A two-dimensional (2D) nanosheet of 2H-MoTe2 (3L) was studied in r2SCAN+rVV10, where its cleaving energy equals 0.37 J m-2. Within DFT-PBEsol, neutral carbon on the germanium site (C_Ge) (next to 4 C) in GeSiC in #156 (supercell size: 24 atoms) is found to have an average outward displacement of the defect's nearest neighbors of -0.374 Å and a maximum atomic displacement in the host lattice of 0.395 Å.